According to r²SCAN+U, scaled to measurement, jadeite (NaAlSi2O6) has a Mn⁴⁺ ²E emission energy (r2SCAN+U) of 1.80 eV.
At the r²SCAN+U, scaled to measurement level, LiInTe2O8 (space group C2/c) (ion: Mn4+) shows a Mn⁴⁺ ²E emission energy (r2SCAN+U) of 1.82 eV.
At the r²SCAN+U, scaled to measurement level, NaSr3SbO6 (space group R-3c) shows a Mn⁴⁺ ²E emission energy (r2SCAN+U) of 1.87 eV.
According to r²SCAN+U, scaled to measurement, MgInAlO4 (space group P2/m) has a Mn⁴⁺ ²E emission energy (r2SCAN+U) of 1.91 eV.
At the r²SCAN+U, scaled to measurement level, LiCa3SbO6 (space group R-3c) shows a Mn⁴⁺ ²E emission energy (r2SCAN+U) of 1.77 eV.
At the r²SCAN+U, scaled to measurement level, RbTa(AsO4)2 (space group P-3) shows a Mn⁴⁺ ²E emission energy (r2SCAN+U) of 1.80 eV.
According to r²SCAN+U, scaled to measurement, titanite-type CaAlTaO5 has a Mn⁴⁺ ²E emission energy (r2SCAN+U) of 1.81 eV.
At the r²SCAN+U, scaled to measurement level, ScAlO3 (space group R3m) shows a Mn⁴⁺ ²E emission energy (r2SCAN+U) of 1.92 eV.
At the r²SCAN+U, scaled to measurement level, Na2ZrO3 (space group C2/m) shows a Mn⁴⁺ ²E emission energy (r2SCAN+U) of 1.91 eV.
At the r²SCAN+U, scaled to measurement level, LiMg5TaO8 (space group Immm) (ion: Mn4+) shows a Mn⁴⁺ ²E emission energy (r2SCAN+U) of 1.86 eV.
According to r²SCAN+U, scaled to measurement, K2ZrO3 (space group C2/m) has a Mn⁴⁺ ²E emission energy (r2SCAN+U) of 1.98 eV.
At the r²SCAN+U, scaled to measurement level, calcite-type AlBO3 shows a Mn⁴⁺ ²E emission energy (r2SCAN+U) of 1.79 eV.
At the r²SCAN+U, scaled to measurement level, KSr5TaO8 (space group Immm) (ion: Mn4+) shows a Mn⁴⁺ ²E emission energy (r2SCAN+U) of 1.90 eV.